DFT results

According to r²SCAN, amorphous Si68Ca32 oxynitride with 58% N (remark: a learned potential made the glass) has a static dielectric constant ε0 of 9.54.
At the r²SCAN level, 37.9In₂O₃–38.6SnO₂–23.4ZnO glass (mol%) (remark: a learned potential made the glass) shows a static dielectric constant ε0 of 15.2.
At the r²SCAN level, 58.7In₂O₃–41.3SnO₂ glass (mol%) (remark: a learned potential made the glass) shows a static dielectric constant ε0 of 16.4.
According to r²SCAN, 26.5B₂O₃–52.9CaO–20.6Al₂O₃ glass (mol%) (remark: a learned potential made the glass) has a static dielectric constant ε0 of 8.36.
At the r²SCAN level, 87.6TiO₂–7.3Nb₂O₅–5.1Ta₂O₅ glass (mol%) (remark: a learned potential made the glass) shows a static dielectric constant ε0 of 31.3.
According to r²SCAN, Si₂₄Se₅₀Te₂₆ glass (remark: a learned potential made the glass) has a static dielectric constant ε0 of 9.04.
According to r²SCAN, 59HfO₂–23ZrO₂–10MgO–8TiO₂ glass (mol%) (remark: a learned potential made the glass) has a static dielectric constant ε0 of 19.3.
According to r²SCAN, 58ZrO₂–23SiO₂–19TiO₂ glass (mol%) (remark: a learned potential made the glass) has a static dielectric constant ε0 of 17.3.